Crystal & Case & Theory & Remark & Result \\
\hline
amorphous In-Ga-Zn oxide (In:Ga:Zn = 3:2:1) & O atom (bonded to 2 In and 2 Ga; 3.50 Å from the defect) at an O vacancy holding two H (charge +2; as one H on metal and a hydroxyl; the missing O was bonded to 2 In, 1 Ga and 1 Zn; nearest metals Ga at 1.9 Å, Zn at 2.4 Å, In at 2.7 Å, In at 3.0 Å and In at 3.7 Å) & LAK on r2SCAN geometries & such values missed their lab check; a learned potential made the glass; the sign means little, as η is near 1 & ¹⁷O quadrupole coupling C_Q (eQV_zz/h) -3.01 MHz \\
amorphous InGaZnO$_{4}$ (a-InGaZnO$_{4}$) & O atom (bonded to 1 In, 1 Ga and 2 Zn; 3.09 Å from the defect) at an O vacancy (charge 0; the missing O was bonded to 2 Ga and 1 Zn; nearest metals Ga at 1.1 Å, Zn at 2.1 Å, Ga at 2.8 Å, Ga at 3.0 Å and Ga at 3.2 Å) & HSE06 on r2SCAN geometries & such values missed their lab check; a learned potential made the glass & ¹⁷O quadrupole coupling C_Q (eQV_zz/h) 4.59 MHz \\
Te_S defect in a free-standing 1T-PtS$_{2}$ monolayer & - & dielectric-dependent range-separated hybrid r2SCAN & the defect holds the carrier little better than the perfect sheet does; a charge is only barely stable; such values missed their lab check & E(0/-) - E$_{VBM}$ 3.02 eV; E$_{CBM}$ - E(0/-) 0.14 eV; ε(0/-1) vs. vacuum -4.24 eV \\
CO-covered Si-terminated Mo$_{5}$Si$_{3}$(110) & supercell area of 1.01 nm² & r2SCAN+rVV10//rev-vdW-DF2 & not checked against measurements; a forced packing, past saturation & average E$_{ads}$ at 12.9 adsorbates/nm², negative for exothermic adsorption -0.84 eV; average E$_{ads}$ at 14.9 adsorbates/nm², negative for exothermic adsorption -0.68 eV \\